Within LC-ωPBE-D3(BJ)/SMD//B3LYP-D4, reaction of Sn(OH)3-OZn(OH)(H2O)2 with H3PO4 in water breaking the Sn-O bond (cluster model of an In, Ga, Zn or Sn oxide such as IGZO or ITO) (3 extra explicit H2O, [etchant] = 1 M, incoming ligand coordinates to the metal first) (remark: this method missed its lab check; the change with temperature is unreliable; the metal has fewer neighbors than in many solids, so may react far more easily than its film; the metal may hold too few waters; ωB97M-V's barriers on metals are below measured ones; forms with a further bridge, which can be much lower, were left out) is found to have a base-10 logarithm of the per-bond Eyring rate in s⁻¹ at 80 °C and an etchant concentration of 1 mol L⁻¹ of 6.0 and a base-10 logarithm of the per-bond Eyring rate in s⁻¹ at 160 °C and an etchant concentration of 1 mol L⁻¹ of 7.4.

yttrium at the coincidence-lattice interface of copper (111) with the (0001) face of β-phase Si3N4 (substitution at the most open Cu site, coverage one solute per 0.50 nm², 9 and 1 surface cells matched, relative rotation 0°, Si3N4 strained -0.3% and -0.3%) was studied in r²SCAN (remark: not checked against measurements; an idealized interface, with no sites tried inside the Si3N4; the solute relaxes over 1 Å off that site), where its energy of the segregated solute minus that of the solute on a substitutional site in bulk Cu equals -2.09 eV.

The band of the Mo-O stretch of O bonded to Mo (one mode per cell) at the reacting site before the step O-MoF5* + H2O → O-MoF4(OH)* + HF (earlier: MoF6 binds at O-H and loses F as HF) on (-111) facet of monoclinic HfO2 hydroxylated to 2.3 terminal and 2.3 bridging OH sites per nm² (cell area 1.3 nm²) was studied in rev-vdW-DF2 (remark: not checked against measurements; other bonds also changed, which the equation doesn't show), where its IR band intensity per simulation cell (electric field along the surface normal) equals 13 km/mol.

An O vacancy with one H 2.1 Å away (charge 0; as H on metal; the missing O was bonded to 3 Ga; the metals nearest to the vacant site are Ga at 1.7 Å, Ga at 2.2 Å, Ga at 2.4 Å, Ga at 3.2 Å and Ga at 3.4 Å) in amorphous oxide of In and Ga in the atomic ratio 1:5 was studied in HSE06 on r²SCAN geometries (remark: not checked against measurements; a learned potential made the glass; this form is never the stable one in HSE06), where its standard deviation of the full EPR spectrum due to In, Ga and H hyperfine splittings equals 158.7 mT, its RMS field spread σ_B of the whole In, Ga and H EPR hyperfine pattern about its center of gravity (largest single-nucleus contribution excluded) equals 4.1 mT and its spin-density participation ratio normalised to a cell of about 180 atoms equals 0.017.

Within harmonic transition-state theory on rev-vdW-DF2, the reaction Ni(dmap)2* → Ni(CH3N(CH3)CH2C(CH3)O)(dmap)* + H* on Al-terminated NiAl(100) (dmap: 1-dimethylamino-2-propoxide) (remark: this method missed its lab check on barriers; a bond is so stretched that an adsorbate may be little more than its pieces; the barrier may be too low, as DFT didn't follow the whole path) is found to have a log10(k_f/s⁻¹) at 200 °C of 2.6, a log10(k_f/s⁻¹) at 300 °C of 4.5 and a log10(k_f/s⁻¹) at 400 °C of 5.8.

Si2H6* + F* → SiH3SiH2* + HF* on Mo(321) predosed to 10.8 F per nm² (surface cell area 1.11 nm²) was studied in RPBE//rev-vdW-DF2 (remark: an adsorbate has partly split; an adsorbed state may be short-lived; it may split as it lands; the barrier may be far too high, as the path may not begin at the reactant's lowest pose), where its barrier height from the separately adsorbed reactants equals 1.64 eV.

NH2NH(ads) on Ir(211) precovered with cyclopentadienyl (Cp) groups at 1.6 per nm² (surface cell area 1.82 nm²) was studied in optB88-vdW//rev-vdW-DF2 (remark: the same calculation in rev-vdW-DF2 missed its lab check on clean surfaces; the clean surface's cell may differ in width), where its adsorption energy relative to that on the clean surface (positive = destabilized) equals 0.23 eV.

Within harmonic transition-state theory on RPBE//rev-vdW-DF2, the reaction CoCp(CO)2* → Co(CO)2* + (Cp)* on Co/Si-terminated CoSi(100) precovered with 5.1 I per nm² (surface cell area 1.56 nm²) (remark: DFT didn't follow the whole path; may be too fast, as any rise to the separated fragments isn't counted) is found to have a log10 of the reactive sticking coefficient at 300 °C, neglecting site blocking by the layer of -37.0.

wurtzite Al0.75Sc0.25N co-doped with Be on 8.33% of cation sites and O on 8.33% of anion sites (zero stress, single Al32Sc12Be4N44O4 SQS, lowest-energy unconstrained switching path found, 48 f.u. reversed) was studied in LDA (remark: not checked against measurements), where its polarization reversal barrier equals 61.2 meV per formula unit.

Within r²SCAN-D4/SMD//B3LYP-D4, Si(CH3)(OH)2–OSiH3 + H3O⁺(aq) (Si–O acid hydrolysis, low-k OSG cluster model) (2 extra explicit H2O, [etchant] = 1 M, associative pathway) (remark: this method missed its lab check; probably too high, as the hydronium must stay beside the bond) is found to have a G_rel of the reactant complex (RC) at 25 °C, with the infinitely separated reactants set to zero of 16.5 kJ/mol, a ΔG_TS1 referenced to the separate reactants (Si–O bond making and H transfer, T = 25 °C) of 83.9 kJ/mol, a G_rel of the intermediate (adduct, 25 °C, separated reactants as reference) of 77.0 kJ/mol, a free energy of the second transition state (Si–O bond breaking and hydrogen transfer) with respect to the isolated reactants at 25 °C of 87.4 kJ/mol and a Gibbs free energy of the product complex relative to the separated reactants at 25 °C of 42.0 kJ/mol.

Within r²SCAN, F on O's site next to interstitial H in rhombohedral LaAlO3 [R-3c] (charge 0, C1 symmetry, local vibrational mode: the 3rd highest of 3) (remark: less sure, as it changed much in a smaller cell) is found to have a harmonic frequency shift on replacing the defect's hydrogen with deuterium of -346.7 1/cm and a H/D wavenumber ratio in the harmonic approximation on deuteration of the defect of 1.370.

A Si vacancy (charge -2; 5.8 Å into the 4H-SiC from the interface at the Si face (0001) of 4H-SiC; nearest its centre are C at 1.9 Å, C at 1.9 Å and C at 2.1 Å) in a stack of SiO2 on the polar faces of 4H-SiC was studied in PBEsol on HSE06 geometries (remark: atoms' shifts narrowly missed their lab check; one small model of the interface), where its defect-induced initial-state Si 2p binding-energy shift for one atom 2.9 Å from the defect center (highest value among 3 site types at that distance) equals -0.53 eV, its mean initial-state Si 2p core-electron binding energy shift (ΔCEBE) induced by the defect on 2 atoms lying 3.0 Å from its centre equals -1.21 eV, its defect-induced Si 2p XPS binding energy shift in the initial-state approximation for the one atom of the lower-valued of 2 types located 3.1 Å from the center of the defect equals -1.20 eV, its defect-induced Si 2p core-level binding energy shift (initial-state approximation, mean of 2 atoms at 3.1 Å from the defect centre, higher-valued of 2 groups there) equals -0.65 eV, its mean initial-state Si 2p core-electron binding energy shift (ΔCEBE) induced by the defect on 2 atoms lying 3.3 Å from its centre equals -0.84 eV and its defect-induced initial-state ΔE_B(C 1s) for one atom at a distance of 3.5 Å from the defect center equals -0.89 eV.